3R-silver indium oxide, (11-20) facet, d_slab = 8.2 Å by DFT-PBEsol => calculated band gap 0.47 eV [experiment: bulk AgInO2 (α, delafossite, R-3m): band gap = 1.92 eV]